DFT results

ScCo3B2(20-21) surface (No. 191) (no spin) was studied in GGA-PBEsol, where its specific surface energy equals 2.84 J m-2.

Sr4AcAsSe4(103) surface (No. 11) was studied in r²SCAN+rVV10, where its specific surface energy equals 0.55 J m-2.